Q: What does SG4 give for Rb2Na2ZrS3Se (P1) (remark: doubtful)?
A: The hole mass (harmonic mean over directions) is 3.312 m_e.

Q: What does r2SCAN+rVV10 give for CaPb2BrCl5 (Cm)?
A: The hole mass (harmonic mean over directions) is 2.427 m_e, the highest zone-centre vibration of the computed cell is 247.0 cm⁻¹ and the energy of mixing from CaPb2Br6 and CaPb2Cl6 in the C2/m structure is 1.768 meV/atom.

Q: What does r2SCAN+SOC give for Na2AcBiSe4 (P2/m)?
A: The hole mass (harmonic mean over directions) is 0.515 m_e.

Task: estimate the DFT (r2SCAN) result for Ge2BiInSe5 (Cm).
Answer: hole mass (harmonic mean over directions) 0.279 m_e